DFT results

Task: estimate the hybrid DFT (HSE06) result for MgAlH5 [C2221].
Answer: E_form -0.11 eV per atom

Q: What does DFT (r2SCAN) give for KAlSb₄ [Pnma, no. 62] (temperature: 300, doping: 20)?
A: The n-type Fermi surface complexity factor Nv*K* at 10²⁰ cm⁻³ and 300 K is 2.7, the n-type power factor anisotropy at room temperature (best-axis peak over worst-axis value at the same doping) is 20.6, the complexity factor (p-type, 10²⁰ carriers/cm³, 300 K) is 1.1 and the ratio of the maximum p-type power factor along the best axis to the worst-axis power factor at the same carrier concentration and 300 K is 11.7.

Task: estimate the vdW-DF3-opt2 result for Bi2OS2 [P4/nmm].
Answer: volume per atom 21.9 Å³ per atom

Q: What does DFT (r2SCAN) give for a (221)-oriented V₃Al₂C surface [P4₁32, no. 213]?
A: The surface formation energy is 2.52 J m-2.

Q: What does DFT (r2SCAN) give for Rh5Ge2Si [Pbam]?
A: The √⟨v_F²⟩ is 2.50 10⁵ m/s, the ωp (E ∥ a) is 2.82 eV, the plasma frequency for light polarized along b is 2.01 eV and the unscreened plasma frequency along c is 2.96 eV.

Task: estimate the hybrid DFT (HSE06) result for Ba₁₆YAg₈Sc₇O₃₂ [I4/mmm, no. 139].
Answer: calculated energy gap 3.16 eV

Task: estimate the hybrid DFT (HSE06) result for inverse spinel NiGa₂O₄ [Imma, no. 74].
Answer: volume per atom 10.1 Å³ per atom

Q: What does r2SCAN+rVV10 give for a (11-20)-oriented Cd₃InSbTe₃ surface [R3m, no. 160]?
A: The surface formation energy is 0.39 J m-2.

Q: What does DFT (r2SCAN) give for Ca2Bi2O5 [P-1]?
A: The bulk elastic modulus is 48 GPa.

Task: estimate the the study of doping limits (r2SCAN+rVV10, against HSE06's band edges) result for MgHg4Te5 [I-4].
Answer: p-type Fermi-level pinning energy above the valence-band maximum -0.08 eV, E_CBM − E_pin for n-type doping -0.28 eV and higher of the two doping limits, each measured into the gap from its band edge -0.08 eV

Task: estimate the DFT (r2SCAN) result for CaIrCu [Imma, no. 74].
Answer: rigidity modulus 51 GPa and Young's modulus of elasticity 133 GPa

Task: estimate the DFT (r2SCAN) result for Fe₅Ni₃ [P4/mmm, no. 123] (elements: metals).
Answer: formation energy E_f of the most favorable swap defect between two different elements -0.23 eV